Computed values

With HSEsol, we obtain for K2PbI4 (Cmmm) a formation energy of -1.23 eV atom⁻¹.
Calculations on Nb$_4$SiSeS$_3$ (I4/mcm) with DFT (r2SCAN) yield a cell volume per atom of 32.5 A^3/atom.
Calculations on LuSn$_2$NbO$_6$ (R3) with a fit to the RPA's screening (on r2SCAN's bands) yield an inverse screening length of 1.24 Å⁻¹.
Calculations on HfZrTi$_6$N$_8$ (Fm$\bar{3}$m) with DFT (r2SCAN) yield a calculated band gap E$_g$ of 0.00 eV.
Calculations on MgGa$_3$SnP$_5$ (P1) with an optimally tuned hybrid (PBE-based) yield a tuned fraction of short-range exact exchange of 23.6 % and a spread of the Wannier function used for tuning of 3.04 Å².
Calculations on the AgCd$_2$GaSe$_2$S$_2$ (010) surface (Cm) with DFT (r2SCAN) (remark: on (010), C next to Ga, H to Ga and S) yield an energy barrier for CH$_4$ dissociation from the molecularly adsorbed state (r²SCAN) of 1.79 eV, a DFT-r2SCAN reaction barrier for CH$_4$ dissociation starting from the free molecule and clean surface of 1.66 eV and a CH$_4$ dissociation TS energy (r2SCAN) of 1.66 eV.
With derived from HSE06, and from the study of doping limits (r2SCAN+rVV10, against HSE06's band edges), we obtain for AgCuGa$_2$Te$_2$Se$_2$ (C2) a separation of the n-type and p-type Fermi-level pinning energies of 0.73 eV.
Calculations on LiY7Cu16O32 (P1) with hybrid DFT (HSE06) yield a ρ of 6.00 g/cm³ and an E$_{hull}$ (compound itself excluded from the hull) of 64 meV per atom.
Calculations on LaDyO2Cl2 (P21/m) with r2SCAN+rVV10 yield a cell volume per atom of 18.0 A^3/atom.
With DFT (r2SCAN), we obtain for RbKLi$_2$Mn$_4$As$_4$ (P4/nmm) a shear elastic modulus of 24 GPa and an elastic modulus (E) of 57 GPa.
Calculations on the MnBr$_3$ (111) surface (Fddd) with DFT (r2SCAN) (remark: on (111), O next to Mn, H to Br) yield a DFT-r2SCAN reaction barrier for H$_2$O dissociation starting from the free molecule and clean surface of 0.86 eV, an energy barrier for H$_2$O dissociation from the molecularly adsorbed state (r²SCAN) of 1.52 eV, a H$_2$O dissociation TS energy (r2SCAN) of 0.86 eV and a r²SCAN co-adsorption energy of adjacent H$_2$O fragments of 0.62 eV.
Calculations on LiSrGaO$_3$ (Cc) with hybrid DFT (HSE06) yield a calculated smallest valence-to-conduction band separation at the same k-point of 4.91 eV and a calculated E$_g$ (with SOC) of 4.77 eV.
With DFT (r2SCAN), we obtain for the Ti$_{25}$N$_{26}$ (0001) surface (R$\bar{3}$m) (remark: on (0001), O next to Ti, H to N) a r²SCAN co-adsorption energy of adjacent H$_2$O fragments of -1.12 eV.
With r2SCAN+rVV10, we obtain for La$_2$TeS$_2$ (P$\bar{3}$m1) an incompressibility of 59 GPa.
Calculations on La$_{12}$CuMg$_5$Pt$_5$TaO$_{36}$ (P$\bar{1}$) with hybrid DFT (HSE06) yield a calculated band gap E$_g$ of 2.18 eV.
Calculations on Ba$_4$CaLaFe$_6$O$_{16}$ (Pmmm) with r2SCAN+U yield a net magnetic moment μ of 0.00 μB per atom.
Calculations on Li$_2$Sc$_2$Hf$_2$N$_5$ (P$\bar{3}$m1) with DFT (r2SCAN) yield a net magnetic moment μ of 0.00 μB per atom.
With DFT (r2SCAN), we obtain for TcPt$_4$ (R$\bar{3}$m) a cell volume per atom of 15.1 A^3/atom.
With DFT (r2SCAN), we obtain for the (001) surface of TbY2Au2As4 (C2/m) a surface energy σ of 0.25 J/m2.
Calculations on CsZr4Si4Te4 (Cmmm) with r2SCAN+rVV10 yield a cell volume per atom of 26.8 A^3/atom.
Calculations on Dy1 Pt3 Si2 (C2/m) with DFT (r2SCAN) yield a shear elastic modulus of 64 GPa and an elastic modulus (E) of 172 GPa.
With DFT (r2SCAN), we obtain for CsBa$_2$Ta$_3$O$_{10}$ (P4/mmm) a net magnetic moment μ of 0.00 μB per atom.
With DFT (r2SCAN), we obtain for Ca$_3$Nb$_4$O$_{14}$ (R$\bar{3}$m) a ρ of 4.16 g/cm³, an E$_{hull}$ (compound itself excluded from the hull) of 167 meV per atom and a crystal binding energy relative to isolated atoms of 6.27 eV atom⁻¹.
With r2SCAN+rVV10, we obtain for K3CaY3Sc6Ni6Bi8Se3 (P3m1) an incompressibility of 50 GPa.